Calculated properties

Within harmonic transition-state theory on rev-vdW-DF2, the reaction cyclo[CH(SiI2)CHCHCHCH]* → cyclo[CH(SiI)CHCHCHCH]* + I* on Ni/Si-terminated NiSi(111) (remark: this method missed its lab check on barriers) is found to have a lg(k_fwd/s⁻¹) at 200 °C of 12.3, a lg(k_fwd/s⁻¹) at 300 °C of 12.6, a lg(k_fwd/s⁻¹) at 400 °C of 12.8 and a log10 kb (s⁻¹ per site, unit coverages) at 300 °C of 9.3. Within HSE06 on r2SCAN+rVV10 geometries, Lu-doped zinc-blende Al0.67Sc0.33N (4.17% of cations replaced) (zero stress, one Al30Sc16Lu2N48 special quasirandom structure (SQS)) (remark: not checked against measurements) is found to have an energy relative to the wurtzite phase of 124.5 meV per formula unit. Within ωB97M-V/SMD//B3LYP-D4 with no outer waters, aqueous [Ge(OH)3]⁻ (trigonal pyramidal, singlet) is found to have a smallest Ge–O(hydroxide) Wiberg bond index (WBI) of 0.65 and a maximum Ge–OH Wiberg bond index of 0.68. Within PBEsol, the bcc Ta(110) / bcc W(110) junction (listed from the bottom up, strained by up to 2.1%, close-packed rows parallel) (remark: the same calculation in r2SCAN missed its lab check; an idealized interface) is found to have an adhesion work of W atop Ta of 6.59 J/m2. Within transition-state theory on rev-vdW-DF2//r2SCAN+rVV10, the reaction O-H* + Ru(dmbd)(CO)3 → O-Ru(CO)3(dmbd·H)* (Ru(dmbd)(CO)3 = tricarbonyl(2,3-dimethylbutadiene)ruthenium) on amorphous HfO2 with 6.7 OH per 100 Å² of surface (at a gas pressure of 10 Pa, in a 1.19 nm² simulation cell) (remark: this method missed its lab check on sticking probabilities; a lower path may exist; one patch of a glass that a learned potential made; with estimated vibrations) is found to have a log10(k/s⁻¹) from the adsorbed state at 250 °C of -3.7. Within PBEsol ΔSCF on r2SCAN+rVV10 geometries, a Cl atom (bonded to 3 Mo of the surface) of reacted Si(nPr)Cl3 (split into C3H7Cl2Si (on O) and Cl (on Mo)) on Mo(110) surface with a 1/2 ML (2×1) oxygen overlayer in threefold sites (adsorbed at an areal density of 0.89/nm²) (remark: not checked against measurements; other products may be lower) is found to have a core-level Cl 2p3/2 binding-energy shift (relative to Cl bonded to Si in gaseous Si(nPr)Cl3, after adding the adsorbate-free surface's work function) of -1.77 eV. Within r2SCAN+rVV10//rev-vdW-DF2, the surface reaction Co(CO)3(NO)_ads → Co(CO)2(NO)_ads + CO_ads over Co(0001) (remark: this method puts whole depositions too far uphill; a ligand is bound by another atom than usual) is found to have a reaction energy with each species adsorbed separately of 0.01 eV. A Mo atom (in C4MoO4; bonded to 4 C, and to 3 Ir of the surface) of reacted Mo(CO)6 (split into C4MoO4 (on Ir) and 2 × CO (on Ir)) on pristine iridium (111) substrate (adsorbed at an areal density of 0.98/nm²) was studied in r2SCAN ΔSCF on r2SCAN+rVV10 geometries (remark: its lab check passed, but had no case like this; its calibration, in a metal, may not carry over; other products may be lower; less sure for a transition metal in a compound), where its Mo 3d5/2 binding energy (referenced to the Fermi level, calibrated to one measured line) equals 227.52 eV. The reaction O-H* + SiMe3Cl → O-SiMe3* + HCl (first ligand exchange) on OH-terminated α-cristobalite SiO2(101), 4.9 single SiOH/nm² (lateral cell area of 1.63 nm²) was studied in RPBE//r2SCAN+rVV10 (remark: not checked against measurements), where its adsorption energy before reaction (negative if bound) equals 0.11 eV, its ΔE_rxn from the separated reactants to the separated products equals 0.24 eV, its energy change from the separated reactants to the separated products, at the energetically preferred site found equals 0.18 eV, its reaction energy from separated reactants to adsorbed products, before desorption equals 0.52 eV and its energy cost of desorbing the gaseous product from the surface equals -0.29 eV. Within rev-vdW-DF2//r2SCAN+rVV10, NF3 adsorbed on amorphous Si3N4 with 4.3 NH2 and 4.3 NH per nm² (molecularly adsorbed at 0.86 per nm²) (remark: not checked against measurements; one small patch, and a learned potential made the glass; the surface is metastable, as it has a lower form; at best metastable, as a reacted form is lower in r2SCAN+rVV10) is found to have an E_slab+ads − E_slab − E_ads,free of -0.21 eV. The La_Si defect in 3C-SiC (-1 charge state, excluding phonon scattering by free carriers) was studied in PBEsol (partly with r2SCAN force constants) + T-matrix and Boltzmann transport (remark: the same calculation in r2SCAN missed its lab check on dopants that give free carriers; the defect's scattering is probably a little low; may not be converged in the phonon mesh; rough, as it's largely extrapolated to long waves; from a small supercell, whose images affect the defect strongly), where its κph (T = 300 K, n_def = 1 × 10²¹ cm⁻³) equals 43.4 W/(m K). Within r2SCAN with a full core hole, the O atom (of those within 4 Å) whose 1s level changes most at an O vacancy (charge +2) in InGaZnO4 in a low-density amorphous state at 5.24 g/cm³ (remark: such values missed their lab check; a learned potential made the glass; most sites include a lasting rearrangement of the glass) is found to have a centre of gravity of the oxygen K-edge X-ray absorption from 528 to 548 eV, with 1 eV broadening and the energy scale set by the measured ZnO peak, largest of 16 site values of 538.94 eV, a site-to-site variation (1σ) in the O K-edge XAS centroid energy across 16 sites of 0.22 eV, a site-averaged O K-edge onset shift ΔE_onset (16 sites, relative to the same atom in the defect-free cell) of -0.17 eV, a lowest value over 16 sites of the oxygen K-edge X-ray absorption onset shift, referenced to the same atom without the defect of -1.36 eV, a ΔE_onset (O K-edge XAS, same atom with defect minus without, max over 16 sites) of 0.31 eV and a site-to-site variation in the shift of the oxygen K-edge onset (1σ, 16 sites) of 0.45 eV. the gas-phase reaction SiH2Cl2 → SiH2Cl + Cl was studied in PBE0-D3(BJ), where its BDE at 298 K equals 451.0 kJ/mol and its entropy of reaction at 298 K and 1 bar equals 140 J/(mol K). the gas-phase reaction Ir(hfac)(CO)2 → Ir(CO)2 + hfac (hfac: hexafluoroacetylacetonate) was studied in PBE0-D3(BJ) (remark: not checked against measurements; spin-orbit coupling is treated only roughly), where its 298 K enthalpy of reaction equals 449.9 kJ/mol and its entropy of reaction at 298 K and 1 bar equals 215 J/(mol K). An O atom (bonded to 2 In and 1 Ga; 2.99 Å from the defect) at interstitial H (charge -1; as H on metal; nearest metals In at 1.7 Å, In at 3.1 Å, In at 3.2 Å, Ga at 3.4 Å and Ga at 3.5 Å) in amorphous multicomponent oxide with In, Ga and Zn cations in a mole ratio of 2:2:1 was studied in HSE06 on r2SCAN geometries (remark: such values missed their lab check; a learned potential made the glass; usually not the lowest form at this charge; includes a lasting rearrangement of the glass), where its ¹⁷O quadrupolar coupling constant C_Q equals 5.58 MHz. Within r2SCAN+rVV10//rev-vdW-DF2, the reaction CH3C(N)(O)N* → CH3C(O)N* + N* on Cu(111) (remark: not checked against measurements) is found to have a reaction energy with each species adsorbed separately of -1.26 eV.